According to r²SCAN+rVV10, (B, Y) co-doped layered hexagonal AlN with 8.33% B and 8.33% Y on the cation sites, layers held flat (no applied stress, one SQS realization with cell contents Al40B4Y4N48) has an average Bader charge of Al of 2.51 e, an average Bader charge of B of 2.22 e, an average Bader charge of Y of 1.96 e and an average Bader charge of N of -2.44 e.
At the r²SCAN+rVV10 level, Al-doped antipolar orthorhombic Pbca Hf0.75Zr0.25O2 with 6.25% Al on the cation sites and 1.56% charge-compensating O vacancies on the O sites (no applied stress, one SQS realization with cell contents Hf23Zr7Al2O63) shows an average Bader charge of Al of 2.59 e, an average Bader charge of Hf of 2.73 e, an average Bader charge of Zr of 2.68 e and an average Bader charge of O of -1.38 e.
According to r²SCAN+rVV10, hexagonal Al0.67Sc0.33N (layered, basal planes fixed flat) with site occupancies of 4.17% Hf (cation) and 4.17% C (anion) (no applied stress, one SQS realization with cell contents Al30Sc16Hf2C2N46) has an average Bader charge of Al of 2.50 e, an average Bader charge of Sc of 1.88 e, an average Bader charge of Hf of 2.28 e, an average Bader charge of N of -2.27 e and an average Bader charge of C of -2.71 e.
According to r²SCAN+rVV10, (Ga, Lu)-codoped AlN in the rocksalt structure (8.33% and 8.33% of cation sites, respectively) (no applied stress, one SQS realization with cell contents Al40Ga4Lu4N48) has an average Bader charge of Al of 2.54 e, an average Bader charge of Lu of 1.95 e, an average Bader charge of Ga of 1.75 e and an average Bader charge of N of -2.42 e.